First-principles data

| crystal | symmetry | case | method | surface formation energy [J/m2] |
|---|---|---|---|---|
| K$_2$MgO$_2$ | Ibam, no. 72 | (1 2 1)-oriented surface | r2SCAN | 0.57 |
| Fe$_3$GaSi$_2$ | P6/mmm, no. 191 | (21$\bar{3}$0)-oriented surface | r2SCAN | 2.06 |